Q: What does r2SCAN give for SrZn$_2$(110) [#74] (terminated by a half-occupied layer of Sr, with Zn beneath)?
A: The mean surface energy is 0.87 J/m² and the mean tensile surface stress averaged over directions is 0.3 N/m.

Q: What does r²SCAN+rVV10 give for ordered BaTe$_{0.5}$Se$_{2.5}$(001) [#8] (Te-terminated, with BaSe$_2$ beneath and, on the other side, terminated by 2 Se, with Ba beneath)?
A: The mean surface energy is 0.39 J/m² and the mean tensile surface stress averaged over directions is 0.6 N/m.

Task: estimate the r2SCAN result for Y$_2$Rh$_3$Pt(01-12) [#166] (terminated by a half-occupied layer of Y, with RhPt beneath and, on the other side, terminated by a half-occupied layer of Y, with 2 Rh beneath).
Answer: mean surface energy 1.87 J/m² and mean tensile surface stress averaged over directions 2.0 N/m

Task: estimate the r2SCAN result for Sr$_7$Ru$_6$O$_{21}$(01-12) [#146] (terminated by SrO (out of SrO$_2$), with SrO$_2$ and Ru beneath and, on the other side, terminated by O (out of SrO$_2$), with Ru beneath).
Answer: mean surface energy 1.23 J/m² and mean tensile surface stress averaged over directions 0.2 N/m

Task: estimate the r²SCAN+U+rVV10 result for Cs$_3$CoBr$_5$(110) [#140] (Cs$_2$Br$_2$-terminated, with Cs beneath and, on the other side, Cs-terminated, with 2 Br beneath).
Answer: mean surface energy 0.25 J/m², filled surface states above valence top 0.31 eV and mean tensile surface stress averaged over directions 0.1 N/m

Task: estimate the r²SCAN+rVV10 result for MgHg$_2$Te$_3$(110) [#9] (Te-terminated, with Hg and Te beneath and, on the other side, Hg-terminated, with Te and Hg beneath).
Answer: mean surface energy 0.40 J/m² and mean tensile surface stress averaged over directions 0.0 N/m

Q: What does r2SCAN give for ScMg$_3$Au$_2$(011) [#26] (terminated by a half-occupied layer of Mg, with Mg, Au and Mg beneath and, on the other side, terminated by a half-occupied layer of Mg, with Au and Mg beneath)?
A: The mean surface energy is 1.07 J/m² and the mean tensile surface stress averaged over directions is 1.0 N/m.

Q: What does r2SCAN give for the (001) surface of Ca5Ge3 [I4/mcm] (ending in Ge over 2 Ca and, on the other side, ending in 2 Ca over CaGe2)?
A: The mean surface energy is 1.02 J/m² and the mean tensile surface stress averaged over directions is -0.6 N/m.